the study of doping limits (r2SCAN+rVV10, against HSE06's band edges) predicts that GaK3Te3 (space group P2_1/c, monoclinic) has an n-type dopability limit below the conduction-band minimum (CBM) of 0.30 eV.
G0W0 from r2SCAN (with r2SCAN's spin-orbit coupling added) predicts that Ga4O8Sn (space group C2/m, monoclinic) has a calculated lowest direct energy gap at the G0W0 level including spin–orbit interaction of 4.85 eV and a calculated offset of the smallest direct gap above the band gap in G0W0 with SOC of 0.05 eV.